Compound & System & Functional & Remark & Result \\
\hline
clean monoclinic HfO$_2$($\bar{1}$11) surface & surface Hf atom (bonded to 6 O, and to O of the adsorbate; 0.9 Å below the adsorbate-free surface's top heavy atom; one of 2 alike) beside intact adsorbed CoCp(CO)2, surface coverage 0.76 nm⁻² & HSE06 ΔSCF on r²SCAN+rVV10 geometries & its lab check passed, but had no case like this; less sure, as electrons probably drifted into a level that the hole pulls down; less sure for a transition metal in a compound & Hf 4f7/2 core-level shift with respect to the substrate line 0.07 eV \\
Li+Nb co-substituted rocksalt GaN (cation-site fractions: 4.17% Li, 4.17% Nb) & stress-free, Ga$_{44}$Li$_2$Nb$_2$N$_{48}$ SQS supercell, one configuration & HSE06 on r²SCAN+rVV10 geometries & not checked against measurements & valence band edge relative to the wurtzite VBM, with levels aligned at the anions -0.07 eV; conduction band minimum relative to that of the wurtzite phase, anion-aligned -1.01 eV \\